{"compound": "(10-10)-oriented trigonal N16 W1 Zr15 surface", "space_group": "P-3m1, trigonal", "method": "the study of adsorption in HSE06 (starting from r²SCAN's structures)", "E_ads(N) from HSE06 [eV]": -1.41}